First-principles data

With r²SCAN, we obtain for rhombohedral KNa2Tl2 (space group R-3m) a calculated density of 5.43 g/cc, an energy relative to the most stable decomposition products of 51 meV atom⁻¹, a cohesive energy E_c of 1.55 eV per atom and an electronic density of states at the Fermi level N(E_F) of 0.45 per eV per atom.
Calculations on orthorhombic Cs2NaGaSb2 (space group Ibam) with r²SCAN+rVV10 yield a calculated density of 4.56 g/cc, an energy relative to the most stable decomposition products of -36 meV atom⁻¹ and a cohesive energy E_c of 2.49 eV per atom.
With r²SCAN, we obtain for cubic Zr3O4F4 (space group P-43m) a calculated density of 5.37 g/cc, an energy relative to the most stable decomposition products of 90 meV atom⁻¹ and a cohesive energy E_c of 6.69 eV per atom.
With r²SCAN, we obtain for tetragonal NaGaS2 (space group I-42d) a calculated density of 2.86 g/cc and a cohesive energy E_c of 3.59 eV per atom.
Calculations on monoclinic TiTeSe (space group P2/m) with r²SCAN yield a calculated density of 5.38 g/cc, an energy relative to the most stable decomposition products of 15 meV atom⁻¹, a cohesive energy E_c of 4.22 eV per atom and an electronic density of states at the Fermi level N(E_F) of 0.28 per eV per atom. As measured, TiTeSe (CdI2 type, P-3m1) has a density of 5.79 g/cm³ (X-ray diffraction).
Calculations on cubic LiZrNi2 (space group Fm-3m) with r²SCAN yield a calculated density of 6.45 g/cc, an energy relative to the most stable decomposition products of 177 meV atom⁻¹, a cohesive energy E_c of 4.30 eV per atom and an electronic density of states at the Fermi level N(E_F) of 0.68 per eV per atom.
Calculations on Mg6SbPN2 (space group Fm-3m) with r²SCAN yield a calculated density of 3.53 g/cc and a cohesive energy E_c of 3.38 eV per atom.
With r²SCAN+rVV10, we obtain for trigonal Ir4Te7Se (space group P3m1) a calculated density of 10.12 g/cc, an energy relative to the most stable decomposition products of 55 meV atom⁻¹, a cohesive energy E_c of 4.52 eV per atom and an electronic density of states at the Fermi level N(E_F) of 0.59 per eV per atom.
Calculations on orthorhombic Rb2(N3)(OCN) (space group Fmm2) with r²SCAN+rVV10 yield a calculated density of 2.98 g/cc, an energy relative to the most stable decomposition products of 75 meV atom⁻¹ and a cohesive energy E_c of 4.60 eV per atom.
Calculations on cubic Na3AgBr4 (space group Pm-3m) with optB86b-vdW yield a calculated density of 4.06 g/cc and an energy relative to the most stable decomposition products of 6 meV atom⁻¹.
Calculations on orthorhombic Rb2Te3 (space group Cmc21) with r²SCAN yield a calculated density of 4.36 g/cc, an energy relative to the most stable decomposition products of -26 meV atom⁻¹ and a cohesive energy E_c of 2.54 eV per atom.
Calculations on triclinic HgAs2Br4 (space group P-1) with r²SCAN+D4 yield a calculated density of 5.07 g/cc and an energy relative to the most stable decomposition products of 100 meV atom⁻¹.
Calculations on orthorhombic NbIrB (space group Pnma) with GGA-PBE yield a calculated density of 12.92 g/cc, an energy relative to the most stable decomposition products of 121 meV atom⁻¹, a cohesive energy E_c of 7.45 eV per atom and an electronic density of states at the Fermi level N(E_F) of 0.58 per eV per atom.
With r²SCAN, we obtain for orthorhombic CaIrSi2 (space group Cmcm) a calculated density of 6.55 g/cc, an energy relative to the most stable decomposition products of 19 meV atom⁻¹, a cohesive energy E_c of 5.44 eV per atom and an electronic density of states at the Fermi level N(E_F) of 0.39 per eV per atom.
With vdW-DF-cx, we obtain for BaZnSnS4 (space group I-4) a calculated density of 3.99 g/cc. In experiments on BaZnSnS4 (Fdd2), the density is 3.84 g/cm³ (directly measured density).
Calculations on BaCdSn (space group P-62m) with r²SCAN yield a calculated density of 6.27 g/cc, an energy relative to the most stable decomposition products of 92 meV atom⁻¹, a cohesive energy E_c of 2.70 eV per atom and an electronic density of states at the Fermi level N(E_F) of 0.14 per eV per atom.
With r²SCAN+rVV10, we obtain for rhombohedral K3AgCl4 (space group R3m) a calculated density of 2.61 g/cc, an energy relative to the most stable decomposition products of 46 meV atom⁻¹ and a cohesive energy E_c of 3.24 eV per atom.
With r²SCAN+D4, we obtain for trigonal CuAl2Se3Br2 (space group P-3m1) a calculated density of 4.14 g/cc, an energy relative to the most stable decomposition products of 34 meV atom⁻¹ and an electronic density of states at the Fermi level N(E_F) of 0.25 per eV per atom.
Calculations on La2Al (space group P63/mmc) with r²SCAN yield a calculated density of 5.52 g/cc, an energy relative to the most stable decomposition products of 46 meV atom⁻¹, a cohesive energy E_c of 4.10 eV per atom and an electronic density of states at the Fermi level N(E_F) of 1.13 per eV per atom.
Calculations on hexagonal Ba2PdSiC6 (space group P-6m2) with r²SCAN yield a calculated density of 4.92 g/cc, an energy relative to the most stable decomposition products of 9 meV atom⁻¹, a cohesive energy E_c of 6.18 eV per atom and an electronic density of states at the Fermi level N(E_F) of 0.31 per eV per atom.
Calculations on Mg2Zr2Se2S3 (space group P-3m1) with r²SCAN yield a calculated density of 4.37 g/cc, an energy relative to the most stable decomposition products of 113 meV atom⁻¹, a cohesive energy E_c of 4.77 eV per atom and an electronic density of states at the Fermi level N(E_F) of 0.37 per eV per atom.
With r²SCAN+rVV10, we obtain for tetragonal NH4NaI2 (space group P-42m) a calculated density of 3.44 g/cc, an energy relative to the most stable decomposition products of 49 meV atom⁻¹ and a cohesive energy E_c of 2.97 eV per atom.
With r²SCAN, we obtain for hexagonal BaThTe2 (space group P63/mmc) a calculated density of 7.13 g/cc, an energy relative to the most stable decomposition products of 130 meV atom⁻¹, a cohesive energy E_c of 4.68 eV per atom and an electronic density of states at the Fermi level N(E_F) of 0.61 per eV per atom.
Calculations on tetragonal ThCoSi3 (space group I4mm) with r²SCAN yield a calculated density of 7.63 g/cc, an energy relative to the most stable decomposition products of -19 meV atom⁻¹, a cohesive energy E_c of 5.57 eV per atom and an electronic density of states at the Fermi level N(E_F) of 0.31 per eV per atom.